First-principles data

TASK predicts that C_i near the nitrided SiO₂/4H-SiC(112̄0) interface (0.1 Å deep in amorphous SiO₂ measured from interface 2, +2 state with 1 H, 1 N and 1 Si neighbours, -2 state with 1 O and 2 Si neighbours) (remark: one site in one model; one charge is only metastable; includes a wider rearrangement of the stack; its rebonding leaves an atom further out short of a bond; the defect moves or rebonds away from this site; not converged with the cell's size; the same calculation in HSE06 missed its lab check) has a transition level above valence band of 4H-SiC (0/-2) of 3.14 eV.